First-principles data

| crystal | system | functional | remark | result |
|---|---|---|---|---|
| otherwise H-terminated Si(110) | loss peak (mostly the symmetric Ge-H stretch of GeH3 bonded to Si) in the infrared difference spectrum (after less before, reacting groups only, field normal to the surface, 20 cm-1 line width) of the step GeH3* → GeH* + H2(g) (at two bonded surface atoms (Si-GeH3 and Si-H)), 1.3 nm² cell | r2SCAN+rVV10 | the product may have lower forms | ν̃_harm 2112 cm^-1 |
| Ge(100)-(2×1):H,OH (one of each per dimer, OH at the same end of every dimer in a row) | band of the antisymmetric C-H stretch of CH3 bonded to N (the 3rd highest in wavenumber of 3 such; 4 modes per cell) at the reacting site after the step O-H* + Hf(NEtMe)4 → O-Hf(NEtMe)3* + HNEtMe, 1.3 nm² cell | DFT-PBEsol | the product may have lower forms | intensity-weighted band center in the harmonic approximation 2910 cm^-1 |
| monoclinic HfO2 | magnesium incorporated on the hafnium sublattice adjacent to carbon incorporated on the oxygen sublattice, charge 0, at a 3-fold site of O, C1 symmetry, local vibrational mode: the only one, mainly a stretch of O-C | DFT-r2SCAN | its lab check passed, but had no case like this | ν_harm 1227 cm^-1; harmonic frequency with ¹³C substituted for ¹²C at the defect C atom 1198 cm^-1; ω_harm (¹⁶O→¹⁸O, one O at 1.33 Å from defect C) 1201 cm^-1 |
| alpha-cristobalite SiO2 (101) surface carrying 4.9 × 10¹⁴ single silanols/cm² | band of the Hf-N stretch of NH2 bonded to Hf and N (mixed with the skeletal bend at NH bonded to Hf and N; one mode per cell) at the reacting site after the step O-HfCl3* + N2H4 → O-HfCl2(NHNH2)* + HCl (earlier: HfCl4 binds at O-H and loses Cl as HCl), 1.6 nm² cell | r2SCAN+rVV10 | such values missed their lab check in r2SCAN+rVV10; the product may have lower forms; less sure, as it couples to atoms that were held | ν̃_harm 353 cm^-1; harmonic freq. (deuterated, H → D) 332 cm^-1 |
| hydroxylated α-Al2O3(0001), with 15.3 bridging OH per nm² | band of the O-H stretch of weakly hydrogen-bonded OH bonded to two Al (mixed with the O-H stretch of hydrogen-bonded OH bonded to two Al; one mode per cell) at the reacting site after the step O-H* + MoF6 → O-MoF5* + HF, 1.4 nm² cell | rev-vdW-DF2 | such values missed their lab check in r2SCAN+rVV10; the product may have lower forms | ν̃_harm 3660 cm^-1 |
| β-Si3N4(0001) functionalized with NH2 at 6.0/nm² and NH at 6.0/nm² | band of the Si-H stretch of SiH3 bonded to N (2 modes per cell) at the reacting site after the step N-H* + SiH3(NiPr2) → N-SiH3* + HNiPr2, 1.5 nm² cell | rev-vdW-DF2 | such values missed their lab check in r2SCAN+rVV10; the product may have lower forms | intensity-weighted band center in the harmonic approximation 2120 cm^-1 |
| otherwise clean GaN(10-10) | band of the N-H stretch of NH bonded to three Ga (one mode per cell) at the reacting site before the step H* + H* → H2(g) (at two bonded surface atoms (Ga-H and N-H)), 1.3 nm² cell | rev-vdW-DF2 | - | ν̃_harm 3330 cm^-1 |
| 4H-SiC | carbon self-interstitial adjacent to gallium incorporated on the silicon sublattice, 4H polytype, charge +1, Cs symmetry, local vibrational mode: the only one, mainly a stretch of C-C | RPBE at r2SCAN's lattice | - | ν_harm 1810 cm^-1 |